Compound & Space group & Functional & Result \\
\hline
monoclinic BS$_{2}$ & P2$_{1}$/c & r2SCAN+rVV10 & second-order elastic constant C$_{44}$ 4.7 GPa; second-order elastic constant C$_{55}$ 5.5 GPa; second-order elastic constant C$_{66}$ 11.0 GPa; second-order elastic constant C$_{15}$ 1.3 GPa; second-order elastic constant C$_{25}$ 0.6 GPa; second-order elastic constant C$_{35}$ -0.1 GPa \\
orthorhombic Sc$_{2}$Cu$_{2}$Si$_{3}$ (scandium copper silicide) & Cmcm & DFT-r2SCAN & second-order elastic constant C$_{11}$ 219 GPa; second-order elastic constant C$_{12}$ 59.0 GPa; second-order elastic constant C$_{13}$ 79.2 GPa; second-order elastic constant C$_{22}$ 254 GPa; second-order elastic constant C$_{23}$ 74.8 GPa; second-order elastic constant C$_{33}$ 226 GPa \\
rhombohedral CuMgTi(PO$_{4}$)$_{3}$ & R3c & DFT-r2SCAN & second-order elastic constant C$_{11}$ 245 GPa; second-order elastic constant C$_{12}$ 108 GPa; second-order elastic constant C$_{13}$ 83.5 GPa; second-order elastic constant C$_{33}$ 201 GPa; second-order elastic constant C$_{44}$ 60.8 GPa; second-order elastic constant C$_{14}$ 0.1 GPa \\
orthorhombic Ca-Y-Ga compound Ca$_{2}$YGa$_{4}$ & Immm & DFT-r2SCAN & second-order elastic constant C$_{44}$ 46.6 GPa; second-order elastic constant C$_{55}$ 33.2 GPa; second-order elastic constant C$_{66}$ 46.6 GPa \\
triclinic C$_{10}$H$_{18}$N$_{2}$O$_{7}$Zn & P$\bar{1}$ & r2SCAN+rVV10 & second-order elastic constant C$_{24}$ 2.7 GPa; second-order elastic constant C$_{25}$ 7.9 GPa; second-order elastic constant C$_{26}$ 0.2 GPa; second-order elastic constant C$_{34}$ 3.6 GPa; second-order elastic constant C$_{35}$ 0.8 GPa; second-order elastic constant C$_{36}$ 1.7 GPa \\
triclinic C$_{26}$H$_{24}$Cd$_{2}$N$_{6}$O$_{14}$ & P$\bar{1}$ & r2SCAN+rVV10 & second-order elastic constant C$_{45}$ 1.1 GPa; second-order elastic constant C$_{46}$ 1.9 GPa; second-order elastic constant C$_{56}$ 3.1 GPa \\
monoclinic CoGa$_{2}$GeO$_{6}$ & C2/c & r2SCAN+U & second-order elastic constant C$_{11}$ 308 GPa; second-order elastic constant C$_{12}$ 109 GPa; second-order elastic constant C$_{13}$ 129 GPa; second-order elastic constant C$_{22}$ 295 GPa; second-order elastic constant C$_{23}$ 135 GPa; second-order elastic constant C$_{33}$ 344 GPa \\
orthorhombic Cu$_{2}$Ta$_{3}$S$_{6}$ (copper tantalum sulfide) & Cmc2$_{1}$ & DFT-r2SCAN & second-order elastic constant C$_{11}$ 210 GPa; second-order elastic constant C$_{12}$ 59.8 GPa; second-order elastic constant C$_{13}$ 53.3 GPa; second-order elastic constant C$_{22}$ 208 GPa; second-order elastic constant C$_{23}$ 50.6 GPa; second-order elastic constant C$_{33}$ 212 GPa \\
monoclinic Ag-Ga-Al compound Ag$_{2}$GaAl & C2/c & DFT-r2SCAN & second-order elastic constant C$_{11}$ 157 GPa; second-order elastic constant C$_{12}$ 63.7 GPa; second-order elastic constant C$_{13}$ 69.4 GPa; second-order elastic constant C$_{22}$ 172 GPa; second-order elastic constant C$_{23}$ 64.1 GPa; second-order elastic constant C$_{33}$ 118 GPa \\
monoclinic AgMoO$_{3}$F & P2$_{1}$/m & DFT-r2SCAN & second-order elastic constant C$_{44}$ 5.3 GPa; second-order elastic constant C$_{55}$ 2.7 GPa; second-order elastic constant C$_{66}$ 31.8 GPa; second-order elastic constant C$_{15}$ -1.3 GPa; second-order elastic constant C$_{25}$ -0.1 GPa; second-order elastic constant C$_{35}$ 2.9 GPa \\
monoclinic NaFe$_{3}$(SO$_{4}$)$_{2}$(OH)$_{6}$ & C2 & r2SCAN+U & second-order elastic constant C$_{44}$ 50.2 GPa; second-order elastic constant C$_{55}$ 37.6 GPa; second-order elastic constant C$_{66}$ 37.9 GPa; second-order elastic constant C$_{15}$ 12.7 GPa; second-order elastic constant C$_{25}$ 3.5 GPa; second-order elastic constant C$_{35}$ 13.8 GPa \\
tetragonal Pr-Zn-Al compound PrZn$_{2}$Al$_{2}$ & I4/mmm & DFT-r2SCAN & second-order elastic constant C$_{11}$ 151 GPa; second-order elastic constant C$_{12}$ 35.8 GPa; second-order elastic constant C$_{13}$ 64.1 GPa; second-order elastic constant C$_{33}$ 130 GPa; second-order elastic constant C$_{44}$ 71.9 GPa; second-order elastic constant C$_{66}$ 60.7 GPa \\
orthorhombic Ca-Zn compound Ca$_{3}$Zn$_{4}$ & Immm & DFT-r2SCAN & second-order elastic constant C$_{11}$ 37.6 GPa; second-order elastic constant C$_{12}$ 34.6 GPa; second-order elastic constant C$_{13}$ 27.5 GPa; second-order elastic constant C$_{22}$ 56.4 GPa; second-order elastic constant C$_{23}$ 40.7 GPa; second-order elastic constant C$_{33}$ 51.7 GPa \\
Ba3Zr2Se7 & I4/mmm & r2SCAN+rVV10 & second-order elastic constant C$_{11}$ 116 GPa; second-order elastic constant C$_{12}$ 26.1 GPa; second-order elastic constant C$_{13}$ 31.1 GPa; second-order elastic constant C$_{33}$ 102 GPa; second-order elastic constant C$_{44}$ 19.3 GPa; second-order elastic constant C$_{66}$ 23.6 GPa \\
tetragonal Cr-Ni-Rh compound CrNi$_{2}$Rh$_{5}$ & I4/mmm & DFT-r2SCAN & second-order elastic constant C$_{11}$ 363 GPa; second-order elastic constant C$_{12}$ 173 GPa; second-order elastic constant C$_{13}$ 173 GPa; second-order elastic constant C$_{33}$ 329 GPa; second-order elastic constant C$_{44}$ 167 GPa; second-order elastic constant C$_{66}$ 156 GPa \\
orthorhombic Nd-Zn-Sn compound Nd$_{2}$Zn$_{5}$Sn & Cmcm & DFT-r2SCAN & second-order elastic constant C$_{44}$ 35.7 GPa; second-order elastic constant C$_{55}$ 60.7 GPa; second-order elastic constant C$_{66}$ 46.2 GPa \\